1. NiTa2Br12 (P-1): MS-PBEl total magnetic moment per atom 0.13 μ_B/atom
2. LiTmS<sub>2</sub> (R-3m): PBEsol+SOC total magnetic moment per atom 0.42 μ_B/atom
3. AgNiF<sub>4</sub> (P2<sub>1</sub>/c), 90° spiral magnetic order: PBEsol+U total magnetic moment per atom 0.00 μ_B/atom
4. Fe<sub>2</sub>P<sub>2</sub>O<sub>7</sub> (P2<sub>1</sub>/c): DFT-r2SCAN total magnetic moment per atom 0.73 μ_B/atom
5. C<sub>4</sub>H<sub>12</sub>Br<sub>4</sub>CuN<sub>2</sub> (C2/c), P = 12 GPa: rVV10 total magnetic moment per atom 0.04 μ_B/atom
6. Co<sub>4</sub>Pd<sub>3</sub>Pt<sub>2</sub> (C2/m): DFT (LDA) total magnetic moment per atom 0.99 μ_B/atom
7. Cs<sub>2</sub>NiRhS<sub>4</sub> (P2/c), under uniaxial strain of -3% in the [010] direction: DFT-r2SCAN total magnetic moment per atom 0.12 μ_B/atom
8. MnIr2Zn (R-3m): SOGGA11 total magnetic moment per atom 0.00 μ_B/atom
9. RbTiBr<sub>3</sub> (P6<sub>3</sub>/mmc), -0.8% equibiaxial strain in (11-20): DFT-PBEsol total magnetic moment per atom 0.27 μ_B/atom
10. cubic UFe2In (Fm-3m): DFT (LDA) total magnetic moment per atom 0.00 μ_B/atom
11. RbCr<sub>5</sub>S<sub>8</sub> (C2/m), +0.5% equibiaxial strain in (001): mTASK total magnetic moment per atom 1.07 μ_B/atom
12. MnCo<sub>2</sub>Ni<sub>9</sub> (I4/mmm), I4/mmm chemical order, 67% hetero-pairs: DFT-PBEsol total magnetic moment per atom 1.04 μ_B/atom
13. BaCoCu<sub>2</sub> (R-3m): r2SCAN+SOC total magnetic moment per atom 0.53 μ_B/atom
14. U<sub>2</sub>SbN<sub>2</sub> (P-3m1): PBEsol+SOC total magnetic moment per atom 0.45 μ_B/atom
15. PbCu<sub>3</sub>O<sub>4</sub> (Pc): DFT-r2SCAN total magnetic moment per atom 0.21 μ_B/atom
16. trigonal Na2CaMnP2O8 (P-3m1): DFT-r2SCAN total magnetic moment per atom 0.36 μ_B/atom